Calculated properties

Compound	Space group	Case	Theory	Calculated energy gap [eV]
Mn2Ir2Co2GaSi	P-4m2	(001) biaxial strain, ε = -0.75%	HISS	0.00
WMoSi3C5	R3m	-	r2SCAN+rVV10	0.00
Ag2GeSiTe4	Fmm2	-	DFT-HSE06	0.58
orthorhombic perovskite SrMoO3	Imma	(001) biaxial strain, ε = +1.6%	EV93	0.00
NdRh6Ge4	P-6m2	-	BLYP	0.00
BaSb	P-6m2	-	PBE0	1.28
Cu2WS5	C2/m	-	DFT-PBEsol	0.00
C10H12P2O4	P-1	at 0.5 GPa	HSE06+D3	4.80
BaHSeBr	P6_3mc	-	revTPSS	3.27
TaGeW2Si2	Amm2	under an applied pressure of 10 GPa	DFT-PBEsol	0.00
LaCuO3	R-3c	-3% uniaxial strain along [0001]	DFT-HSE06	0.00
ordered Ta0.75Nb0.25C	Fmm2	-	rMS-RPBEl	0.00
MgSn3C4N8	R-3m	-	LAK	0.85
ZrPdSi	Pnma	-	r2SCAN+D3(BJ)	0.00
K2Au	P6/mmm	-	DFT-HSE06	0.00
Nb2Sn3Pb	Fdd2	-	HISS+SOC	0.00